Crystal & Space group & Functional & Maximum magnetic moment on an individual atom [μ_B] & μ0M [T] & Energy change from FM to the most stable non-FM ordering [meV per magnetic atom] \\
\hline
Ca2Cu(PO4)2 & C2/m & r2SCAN+U & 0.72 & 0.00 & -11 \\
Cl1 Cu1 H6 N1 O6 Se2 & Pnma, orthorhombic & r2SCAN+U & 0.72 & 0.00 & -8 \\